Computed values

* K2ZnFeO4 (space group I-4, No. 82): r²SCAN density ρ 3.71 g/cm³, energy above the convex hull of competing phases 26 meV per atom, atomisation energy per atom 4.04 eV atom⁻¹
* YIr2Ga2 (space group P4/nmm, No. 129): GGA-PBE formation energy from the elements -0.7 eV atom⁻¹
* CsK2P (space group Fm-3m): HSE calculated energy gap 2.1 eV
* RbAg2VS4 (space group I-42m, No. 121): r²SCAN calculated energy gap 0.1 eV
* Th3O4TeSe (space group I4mm): r²SCAN net spin moment 0.0 μ_B/atom
* BaSrMnO3(OH) (space group P21): r2SCAN+rVV10 maximum atomic magnetic moment μ_max 3.02 μ_B, μ_0M 0.00 T, energy of the lowest non-ferromagnetic order relative to the ferromagnetic state -23 meV per magnetic atom
* Sr2Be2RuO7 (space group P-42_1m, No. 113): r²SCAN calculated energy gap 0.9 eV
* CrNb2O6 (space group Cmc2_1, No. 36): r2SCAN+U maximum atomic magnetic moment μ_max 3.08 μ_B, μ_0M 0.00 T, energy of the lowest non-ferromagnetic order relative to the ferromagnetic state -2 meV per magnetic atom
* CuFeTeS (space group I2_12_12_1, No. 24): r²SCAN mean atomic volume 22 Å3/atom
* Fe2SbO6 (space group P4_2nm, No. 102): r²SCAN density ρ 5.94 g/cm³, energy above the convex hull of competing phases 34 meV per atom, atomisation energy per atom 4.72 eV atom⁻¹
* Cr2MoO6 (space group P4_2/mnm, No. 136): GGA-PBE net spin moment 0.0 μ_B/atom
* CrSi2O5 (space group Pmma, No. 51): r2SCAN+U maximum atomic magnetic moment μ_max 2.95 μ_B, μ_0M 0.00 T, energy of the lowest non-ferromagnetic order relative to the ferromagnetic state -158 meV per magnetic atom
* TlVMo3S8 (space group P-6m2): r2SCAN+rVV10 calculated energy gap 1.0 eV
* ScRhS3 (space group C2/m, No. 12): r²SCAN mean atomic volume 19 Å3/atom
* Rb2MnFeS4 (space group C2, No. 5): r²SCAN (remark: the magnetic order is undecided) maximum atomic magnetic moment μ_max 3.33 μ_B, μ_0M 0.00 T, absolute spin polarisation at the Fermi level 0.0 %, energy of the lowest non-ferromagnetic order relative to the ferromagnetic state -424 meV per magnetic atom
* CsSbClF3 (space group I-42m, No. 121): r2SCAN+rVV10 net spin moment 0.0 μ_B/atom